LiFeAs2O7 (C2): calculated and measured properties

### Néel temperature
| source | value | notes |
|---|---|---|
| r²SCAN+U | 39 K | calculated |
| expt. | 35 K | approximate; incommensurate spiral order, neutron powder diffraction |